Simulation summary

crystal; symmetry; theory; remark; direct absorption edge (α = 1 μm⁻¹) [eV]; calculated blueshift of the absorption onset from the bandgap [eV]; direct absorption edge (α = 10 μm⁻¹) [eV]; direct-transition absorption coefficient α(589 nm) [per μm]; theoretical maximum power conversion efficiency of a 0.5 μm thick solar cell from direct absorption [%]
CsNaMgO2; C2/c; r2SCAN shifted to the HSE06 gap; -; 4.82; 0.14; 5.80; 0.00; 0.0
C23H28N2O5; C2; r2SCAN+rVV10 shifted to the HSE06 gap; -; 5.22; 0.41; 5.35; 0.00; 0.0
C12H10N2O4SZn; C2/c; r2SCAN+rVV10 shifted to the HSE06 gap; -; 3.16; 0.00; 3.16; 0.00; 3.1
NH₄Zr₂P₃O₁₂; #161; r2SCAN shifted to the HSE06 gap; -; 6.47; 0.16; 6.59; 0.00; 0.0
Sr4AlNbO8; P21/c; r2SCAN shifted to the HSE06 gap; -; 4.87; 0.26; 5.26; 0.00; 0.0
C₁₁H₁₃NO₃; #4; r2SCAN+rVV10 shifted to the HSE06 gap; -; 3.93; 0.03; 3.96; 0.00; 0.1
TlK₄Cl₅; #71; r2SCAN+rVV10 shifted to the HSE06 gap; -; 4.87; 0.06; 4.92; 0.00; 0.0
HfDy₃Rb₃S₈; #166; r2SCAN+rVV10 shifted to the HSE06 gap; 4f levels left out; 3.38; 0.54; 3.76; 0.00; 2.1
C₃₀H₃₀N₂O₁₆Tm₂; #2; r2SCAN+rVV10 shifted to the HSE06 gap; 4f levels left out; 4.42; 0.01; 4.76; 0.00; 0.0
W₂U₁₁Li₈Na₂O₄₄; #2; r2SCAN shifted to the HSE06 gap + SOC; -; 3.39; 0.45; 4.05; 0.00; 2.1
Ta₂RaK₂O₇; #139; r2SCAN shifted to the HSE06 gap; -; 4.72; 1.30; 4.81; 0.00; 0.1
RbK(NO3)2; C2/c; r2SCAN shifted to the HSE06 gap; -; 6.47; 1.31; 6.58; 0.00; 0.0